First-principles data

SiF2I on Si-terminated HfSi(210) (b < c < a setting) | rev-vdW-DF2 (remark: this method missed its lab check) | formation energy (against HF(g), SiH4(g), HI(g) and H2(g)) -4.85 eV
Al vacancy near the interface of a SiO2 layer on the polar faces of Al0.25Ga0.75N, 5.9 Å into the Al0.25Ga0.75N from interface 1, the metal face, (0001), of Al0.25Ga0.75N against SiO2, at a site bonded to 4 N, Fermi level at the VBM of Al0.25Ga0.75N, against fcc Al | HSE06 hybrid DFT (remark: one site in one model; the defect moves or rebonds away from this site; not converged with the cell's size; an unsure charge correction; a hybrid's energy for a metal is a doubtful reference; not checked against measurements) | formation energy (charge +3) 6.41 eV
Mo(CH3C(CH2)(CH3)N)((CH3)3CN) adsorbed on Si-terminated Mo5Si3(110) | optB88-vdW//rev-vdW-DF2 (remark: the same calculation in rev-vdW-DF2 missed its lab check) | formation energy (against Mo(s), CH4(g), NH3(g) and H2(g)) 4.04 eV
CH3CHCHC adsorbed on the Rh(100) surface | RPBE//rev-vdW-DF2 (remark: the same calculation in rev-vdW-DF2 missed its lab check) | formation energy (against CH4(g) and H2(g)) 4.11 eV
interstitial F in amorphous Ga-Zn-O with an Ga/Zn atomic ratio of 1/1, site where it relaxes to a fluoride ion in the -1 charge state, d(F–Zn) = 2.07, 2.11, 2.27 Å, E_F = E_C, μ_F = ½E(F2) | DD-PBE0 (remark: a learned potential made the glass; not checked against measurements; one site in one model) | formation energy (charge -1) -4.13 eV
(CH3)3CNH adsorbed on Al-terminated Al3Ta(110) precovered with 17.2 Al per nm², 1.4 nm² cell | r²SCAN+rVV10//rev-vdW-DF2 (remark: the same calculation in rev-vdW-DF2 missed its lab check on clean surfaces) | formation energy (against CH4(g), NH3(g) and H2(g)) 1.38 eV | change in adsorption energy from the clean surface (positive if weaker) -0.18 eV
SiHI2 adsorbed on Si-terminated PtSi(011) (axes b < a < c) precovered with 4.4 PF3 per nm², A = 1.58 nm² | optB88-vdW//rev-vdW-DF2 (remark: the same calculation in rev-vdW-DF2 missed its lab check on clean surfaces; the layer rearranges into a lower form than its reference; an adsorbed state may be short-lived; the search may have missed a lower arrangement of the layer) | formation energy (against HI(g), SiH4(g) and H2(g)) -2.11 eV | change in adsorption energy from the clean surface (positive if weaker) 0.62 eV
Ge vacancy near the GeO2/Ge(001) interface, Ge region, 7.9 Å from interface no. 1, 4 Ge in the site's first coordination shell, ε_F at the Ge valence band top, atoms exchanged with elemental Ge | HISS (remark: one site in one model; a nearby site is lower; a lower state of another sort isn't counted; not checked against measurements) | formation energy (charge -4) 6.52 eV